{"compound": "scandium indium bismuth oxide ScInBiO2", "space_group": "I4mm", "system": "+2.4% biaxial strain parallel to (001), zero out-of-plane strain", "method": "rMS-RPBEl", "density of states within about 0.2 eV of the Fermi level [states/eV per atom]": 0.235, "energy relative to the unstrained cell [meV/atom]": 10.84, "mean in-plane stress, positive in tension [GPa]": 4.096}